Simulation summary

- orthorhombic WNbZrN5 (Pmmn, orthorhombic): DFT (r2SCAN) density 6.95 g/cm^3, cohesive energy of the solid 6.57 eV per atom